PBEsol (partly with r2SCAN force constants) + T-matrix and Boltzmann transport run on 4H-silicon carbide (P6_3mc, #186), Re_{C} defect, 4H, C(k) site, q = +3, off-center Re, no phonon-carrier scattering, n_def = 1×10²⁰ cm⁻³, BTE-RTA at 300 K (remark: the same calculation in r2SCAN missed its lab check on dopants that give free carriers; the defect's scattering is probably a little low; from a small supercell, whose images affect the defect strongly) finished: phonon frequency (below which 50% of the heat is carried) = 2.0 THz, phonon mean free path (below which 50% of the heat is carried) = 730 nm
r2SCAN + T-matrix and Boltzmann transport run on zinc-blende Ge0.5Si0.5 (F-43m), Er at the Ge position, chemically ordered cell, 1E20 defects/cc, each of charge +1, Er relaxes away from the substitutional site, carrier scattering of phonons omitted, single-mode RTA, 300 K (remark: this method missed its lab check on dopants that give free carriers; the real, disordered material conducts heat much less well; sensitive to a small gap between the defect's levels) finished: phonon frequency (below which 50% of the heat is carried) = 1.2 THz, phonon mean free path (below which 50% of the heat is carried) = 260 nm
PBEsol (partly with r2SCAN force constants) + T-matrix and Boltzmann transport run on baddeleyite-type hafnium dioxide, Se_{O} defect, threefold-coordinated O site, neutral, Se relaxed away from the lattice site, 1×10²⁰ defects/cm³, T = 300 K, relaxation-time approximation (remark: the same calculation in r2SCAN missed its lab check; the host's anharmonic force constants fit less well than usual) finished: phonon frequency (below which 50% of the heat is carried) = 2.0 THz, phonon mean free path (below which 50% of the heat is carried) = 40 nm
r2SCAN + T-matrix and Boltzmann transport run on cassiterite (stannic oxide), Fe_{i} defect, charge state +2, 4 unpaired electrons, free-carrier scattering neglected, defect concentration 1 × 10²⁰ cm⁻³, T = 300 K, RTA (remark: this method missed its lab check on dopants that give free carriers; the defect's scattering is probably a little low; leaves out scattering by the defect's spin or reorientation) finished: phonon frequency (below which 50% of the heat is carried) = 2.3 THz, phonon mean free path (below which 50% of the heat is carried) = 98 nm
r2SCAN + T-matrix and Boltzmann transport run on sphalerite TeZn, B replacing Zn, charge state +1, free-carrier scattering neglected, defect concentration 1 × 10²⁰ cm⁻³, T = 300 K, RTA (remark: this method missed its lab check on dopants that give free carriers; the defect's scattering is probably a little low) finished: phonon frequency (below which 50% of the heat is carried) = 0.91 THz, phonon mean free path (below which 50% of the heat is carried) = 440 nm
r2SCAN + T-matrix and Boltzmann transport run on wurtzite AlN (P63mc), Co on Al's site, charge +2, no free-carrier scattering, 1e20 defects/cm³, 300 K, relaxation-time approximation (remark: this method missed its lab check on dopants that give free carriers; the defect's scattering is probably a little low) finished: phonon frequency (below which 50% of the heat is carried) = 3.3 THz, phonon mean free path (below which 50% of the heat is carried) = 640 nm
PBEsol (partly with r2SCAN force constants) + T-matrix and Boltzmann transport run on α-gallia, Mn_{Ga} defect, charge state +1, 3 unpaired electrons, free-carrier scattering neglected, defect concentration 1 × 10²⁰ cm⁻³, T = 300 K, RTA (remark: the same calculation in r2SCAN missed its lab check on dopants that give free carriers; the defect's scattering is probably a little low; leaves out scattering by the defect's spin or reorientation) finished: phonon frequency (below which 50% of the heat is carried) = 2.5 THz, phonon mean free path (below which 50% of the heat is carried) = 66 nm